Calculated properties

Calculations on Zn4Pd2La3 (#12) with DFT (r2SCAN) yield a 11 component of the elastic stiffness tensor in Voigt notation of 78.1 GPa, a 12 component of the elastic stiffness tensor in Voigt notation of 66.3 GPa, a 13 component of the elastic stiffness tensor in Voigt notation of 53.7 GPa, a 22 component of the elastic stiffness tensor in Voigt notation of 108 GPa, a 23 component of the elastic stiffness tensor in Voigt notation of 64.2 GPa and a 33 component of the elastic stiffness tensor in Voigt notation of 86.1 GPa.

With DFT (r2SCAN), we obtain for U6Co (I4/mcm) a DOS at the Fermi level of 1.64 per eV per atom.

With r²SCAN+rVV10, we obtain for La2MgCBi (#123) a minimum Mg–C interatomic distance of 2.22 angstrom, a minimum La–C interatomic distance of 2.66 angstrom and a minimum La–Bi interatomic distance of 3.47 angstrom.

Calculations on NbTaSi2P2 (#99) with DFT (r2SCAN) yield a rigidity modulus of 105 GPa, a Young's modulus of 264 GPa, a Poisson ratio of 0.26, a volumetric mass density of 7.17 g/cm3, a bulk modulus under hydrostatic loading of 179 GPa and a universal anisotropic index of 0.80.

With r²SCAN+U, we obtain for PdCoAgO4 (#74) a V_zz(Ag) of -5.47 ×10²¹ V/m², an Ag-site field-gradient asymmetry parameter of 0.77, a V_zz(Co) of 2.11 ×10²¹ V/m², a Co-site field-gradient asymmetry parameter of 0.27, a Co quadrupolar coupling constant C_Q (absolute value) of 21.4 MHz and a highest Co NQR frequency of 4.55 MHz.

Calculations on Mg7Ga (I4/mmm) with DFT (r2SCAN) yield a hyperbolic spectral bandwidth Δ(ħω) of 0.00 eV and an average interband ε₂ between 800 and 2500 nm of 71.

Calculations on Sn5InFe3 (#191) with DFT (r2SCAN) yield a σ_abs/V for a small spherical nanoparticle in water at λ = 400–700 nm of 12 μm²/μm³ and a σ_abs/V for a small spherical nanoparticle in water at λ = 700–1350 nm of 3.9 μm²/μm³.

Calculations on tetragonal barium peroxide (#139) with DFT (r2SCAN) yield a dE_g/dP of -0.8 meV/GPa, a theoretical band-gap deformation potential dE_g/d ln V of 0.06 eV, a theoretical slope of the minimum direct gap vs. ln(V/V_0) of 0.06 eV and a bulk modulus under hydrostatic loading of 77.1 GPa. As measured, it has a bulk modulus of 105 GPa.

With r²SCAN + SOC, we obtain for ethanol (C2H6O) (#7) a spin-splitting energy ΔE (VB) of 0.00 meV and a conduction-band spin splitting Δ_c of 0.00 meV.

Calculations on Tl3Cd2PaSe6 (C2/m) with r²SCAN+rVV10 yield a V/N of 27.4 Å^3/atom.

With DFT (r2SCAN), we obtain for Pt2Ta3Ti3 (#25) a normalized volume derivative of the magnetic moment, (V/M)(dM/dV) of 6.56 and a bulk modulus under hydrostatic loading of 206 GPa.

Calculations on CuY2N (#63) with DFT (r2SCAN) yield a 44 component of the elastic stiffness tensor in Voigt notation of 38.2 GPa, a 55 component of the elastic stiffness tensor in Voigt notation of 68.5 GPa and a 66 component of the elastic stiffness tensor in Voigt notation of 28.9 GPa.

With DFT (r2SCAN), we obtain for Ga6CuLa (#123) a λ_dip (reflectance) of 630 nm and a minimum reflectance of the dip of 57 %.

With r²SCAN+U, we obtain for Cs2KUBr6 (Fm-3m) a mean energy of the filled uranium 5f states measured from the valence band edge of -0.12 eV, a Br 4p electron count per atom (filled states) of 5.5 and a mean energy of the filled bromine 4p states measured from the valence band edge of -3.42 eV.

Calculations on U2BaCs2O7 (#139) with r²SCAN+U shifted to the HSE06 gap yield a real part of the refractive index at 589 nm with the electric field perpendicular to c of 1.96 and a refractive index n in the crystallographic c direction at λ = 589 nm of 2.02.

With DFT (r2SCAN), we obtain for Au6MgSc2 (#12) a partial DOS of Sc 3d states at E_F per eV and Sc atom of 0.86 and a partial DOS of Au 5d states at E_F per eV and Au atom of 0.058.

Calculations on InTi4Se8 (R-3m) with r²SCAN+rVV10 yield an In 5s electron count per atom (filled states) of 1.5, an E_F-referenced center of mass of the occupied In 5s partial DOS of -4.27 eV, an In 5p electron count per atom (filled states) of 1.3, a Ti 3d electron count per atom (filled states) of 2.7, an E_F-referenced center of mass of the occupied Ti 3d partial DOS of -3.02 eV and a Se 4p electron count per atom (filled states) of 4.5.

With DFT (r2SCAN), we obtain for V4Nb2Si3C3 (#15) a ħω_p (intraband, unscreened) of 3.16 eV, a lowest of the three principal unscreened plasma energies of 2.28 eV, a lowest plasmon excitation energy of 21.90 eV, a solar absorptance of an opaque sample of 44 %, a daylight transmittance of a 10 nm film of 26 % and a hyperbolic spectral bandwidth Δ(ħω) of 0.00 eV.

Calculations on Rh3BiO6 (#65) with hybrid DFT (HSE06) yield a theoretical energy gap including spin-orbit interaction of 0.00 eV.

Calculations on UNi4Al (F-43m) with DFT (r2SCAN) yield a ħω_p (intraband, unscreened) of 2.82 eV, a lowest plasmon excitation energy of 16.02 eV, a solar absorptance of an opaque sample of 42 %, a daylight transmittance of a 10 nm film of 19 % and an average interband ε₂ between 800 and 2500 nm of 42.

Calculations on K2CrNpSe4 (P2/m) with r²SCAN+rVV10 yield a worst-axis ρ_0λ of 364 ×10⁻¹⁶ Ω m² and a transport spin polarization P_t of 100 %.

Calculations on K5AsS4F2 (#38) with r²SCAN + SOC yield a spin-splitting energy ΔE (VB) of 0.00 meV and a conduction-band spin splitting Δ_c of 0.00 meV.

Calculations on AlNbBr8 (Cmcm) with r²SCAN+rVV10 yield a V/N of 31.6 Å^3/atom.

Calculations on Ga3PtSr (#63) with DFT (r2SCAN) yield a Pt 5d electron count per atom (filled states) of 9.1, an E_F-referenced center of mass of the occupied Pt 5d partial DOS of -3.52 eV, a Ga 4s electron count per atom (filled states) of 1.2, an E_F-referenced center of mass of the occupied Ga 4s partial DOS of -6.38 eV, a Ga 4p electron count per atom (filled states) of 2.3 and an E_F-referenced center of mass of the occupied Ga 4p partial DOS of -3.19 eV.

With DFT (r2SCAN), we obtain for KSH (P21/m) an electron effective mass at 13° from [101] of 0.54 m₀ and an electron effective mass perpendicular to that direction of 0.40 m₀.

With DFT (r2SCAN), we obtain for Ir4Ru2Ni3 (#12) a CIE 1976 lightness of 90, a CIE a* of 0.00, a CIE 1976 b* coordinate of 1 and a chroma (C*_ab) of 1.

Calculations on InGeWO6 (#102) with r²SCAN+U yield a Ge 4p electron count per atom (filled states) of 0.9, a mean energy of the filled germanium 4p states measured from the valence band edge of -5.73 eV, a W 5d electron count per atom (filled states) of 3.2, a mean energy of the filled tungsten 5d states measured from the valence band edge of -4.29 eV, an O 2p electron count per atom (filled states) of 4.9 and a mean energy of the filled oxygen 2p states measured from the valence band edge of -3.67 eV.

With r²SCAN+U, we obtain for Ca2ScWO6 (C2/m) a V_zz(Ca) of -1.99 ×10²¹ V/m², a Ca-site field-gradient asymmetry parameter of 0.32, a Ca quadrupolar coupling constant C_Q (absolute value) of 1.96 MHz, a highest Ca NQR frequency of 0.416 MHz, a V_zz(Sc) of 2.90 ×10²¹ V/m² and a Sc-site field-gradient asymmetry parameter of 0.42.

Calculations on Ho2CF2 (P-3m1) with DFT (r2SCAN) yield a K/G of 1.65, a longitudinal elastic wave velocity (v_l) of 5.22 km/s, a shear wave velocity of 3.02 km/s, a Debye sound velocity v_D of 3.35 km/s, a T_Debye of 411 K and a κ_min of 1.1 W/m-K.

With GW (G0W0 from r²SCAN), we obtain for Nb2SrBa3O9 (#164) a theoretical min. direct gap of 4.95 eV, a Z factor at the valence band edge of 0.75, a CBM quasiparticle weight Z of 0.80, a theoretical energy gap including spin-orbit interaction of 4.90 eV and a theoretical direct gap E_g,dir with spin-orbit coupling included of 4.94 eV.

With r²SCAN+rVV10, we obtain for Pd(AsF6)2 (P-1) a CBM effective mass of 6.90 m₀.

With r²SCAN+U shifted to the HSE06 gap, we obtain for CoNiY2O6 (#148) a theoretical absorption onset energy minus bandgap of 0.32 eV, an optical absorption edge at 10 μm⁻¹ (direct transitions only) of 2.26 eV, a direct optical absorption coefficient α at λ = 589 nm of 1.6 per μm and an ideal solar cell efficiency for a 0.5 μm thick absorber with direct absorption only of 17.0 %.